At the r2SCAN with spin–orbit coupling level, holes in Ca2BiScO6 in P21/c shows a (PF/τ)_max (300 K) of 21 ×10¹⁰ W/(m K² s), a (PF/τ)_max (600 K) of 29 ×10¹⁰ W/(m K² s) and a (PF/τ)_max (900 K) of 29 ×10¹⁰ W/(m K² s).